- Ti2S3Se in Pm: rev-vdW-DF2 energy of formation -1.44 eV/atom
- CuInAg in P21/m: MACE-MPA-0 (machine-learned potential) energy of formation 0.02 eV/atom
- Sr2HfSe4 in I4/mmm: OFR2 energy of formation -1.74 eV/atom
- Y2GaSb4 in P-4m2: PET-OMAD-S (machine-learned potential) energy of formation -0.68 eV/atom
- GaIn2BP4 in Pm: DFT (PBEsol) energy of formation -0.14 eV/atom
- LiBrF2 in P63/mmc: r2SCAN+D3(BJ) energy of formation -1.82 eV/atom
- Al4BNP4 in R3m: PET-OMat-S (machine-learned potential) energy of formation -0.46 eV/atom
- Ga3P2As in P3m1: HSE06 hybrid DFT (remark: doubtful: it includes the strain energy of another functional's geometry) energy of formation -0.49 eV/atom
- AlB2-type BaGa2 in P6/mmm: DFT (PBEsol) energy of formation -0.49 eV/atom
- Mg2ScTi3C2Sn2 in Fmmm: DFT-LDA (remark: doubtful: it includes the strain energy of another functional's geometry) energy of formation -0.46 eV/atom
- Pb4SnS4Se in R3m: r2SCAN meta-GGA energy of formation -0.63 eV/atom
- Mo3WSe12 in P-1: DFT-LDA energy of formation -0.22 eV/atom